Computed values

Ba$_3$NbSn$_2$O$_9$ in P$\bar{3}$m1, no. 164 | SevenNet-0 (machine-learned potential) (remark: doubtful: the cell and its end members may not have kept one structure) | formation energy referenced to the Pm$\bar{3}$m phases of BaSnO$_3$ and BaNbO$_3$: -10.56 meV per atom
Ba$_2$NbSnO$_6$ in Fm$\bar{3}$m, no. 225 | SevenNet-0 (machine-learned potential) (remark: doubtful: the cell and its end members may not have kept one structure) | formation energy referenced to the Pm$\bar{3}$m phases of BaSnO$_3$ and BaNbO$_3$: 14.47 meV per atom